DFT results

We ran r2SCAN+SOC on PdPtCu2 [P4/mmm, no. 123] (remark: doubtful: the cell and its end members may not have kept one structure) and found that its energy of mixing ΔE_mix (reference states: PdCu and PtCu, both in space group Pm-3m) is -15.68 meV per atom.